{"compound": "α-cristobalite SiO2(101) with 4.9 single silanols per nm²", "system": "band of the antisymmetric Si-O stretch of O bonded to C and Si (mixed with the skeletal bend at Si bonded to C and three O; 2 modes per cell) at the reacting site after the step O-H* + Si(nPr)(OMe)3 → O-Si(nPr)(OMe)2* + MeOH, 1.6 nm² cell", "method": "rev-vdW-DF2", "remark": "such values missed their lab check in r2SCAN+rVV10; the product may have lower forms", "mean harmonic wavenumber weighted by IR intensity [cm⁻¹]": 790}
{"compound": "(10-10) surface of GaN with one NH2 group on each outermost gallium atom and one hydrogen atom on each outermost nitrogen atom", "system": "reaction NH2* + H2O2 → OOH* + NH3 (surface group's replacement), simulation box cross-sectional area: 0.99 nm2", "method": "rev-vdW-DF2//r2SCAN+rVV10", "remark": "not checked against measurements; includes a rearrangement after desorption", "desorption energy E_des of the gaseous product [eV]": -0.51}